Simulation summary

SnGe5 in Cm / r2SCAN meta-GGA / β angle of the conventional unit cell 105.9 degrees
FeTe3 in P21/m / rev-vdW-DF2 (remark: doubtful) / β angle of the conventional unit cell 106.9 degrees